First-principles data

Task: estimate the transition-state theory on RPBE with r2SCAN+rVV10's prefactor result for a single silver adatom at an A-type step, with its square microfacet, on Os(0001) (remark: the same calculation in r2SCAN+rVV10 missed its lab check on barriers; only a scale, as the barrier is under 3 kT).
Answer: rate per path of descending the step by a hop (250 °C) 1.1e+11 s⁻¹ and rate per path of descending the step by a hop (400 °C) 1.9e+11 s⁻¹

Q: What does transition-state theory on RPBE give for a single hafnium adatom at an A-type step, with its square microfacet, on Co(0001) (remark: the same calculation in r2SCAN+rVV10 missed its lab check on barriers)?
A: The rate per path of descending the step by a hop (25 °C) is 0.079 s⁻¹, the rate per path of descending the step by a hop (100 °C) is 35 s⁻¹, the rate per path of descending the step by a hop (250 °C) is 36000 s⁻¹ and the rate per path of descending the step by a hop (400 °C) is 1.7e+06 s⁻¹.